Simulation summary

Q: What does MACE-MPA-0 (machine-learned potential) give for monoclinic Ag3Al2GaO6 (silver aluminum gallium oxide) (C2/m, monoclinic)?
A: The E_form is -1.85 eV per atom.

Task: estimate the PET-OMat-S (machine-learned potential) result for orthorhombic ordered Ta1.5Nb0.5WRu (Pmm2, orthorhombic) (remark: without LO-TO splitting).
Answer: maximum zone-center phonon frequency (no LO-TO splitting) 238 cm^-1